DFT results

According to rev-vdW-DF2, W(CO)6 adsorbed on bare W(110) (coverage 0.88 per nm², intact) (remark: partly dissociated, with a bond stretched by over 18%; at best metastable, as a reacted form is lower in r2SCAN+rVV10) has a shortest W(ads)–W(surf) bond of 2.72 angstrom.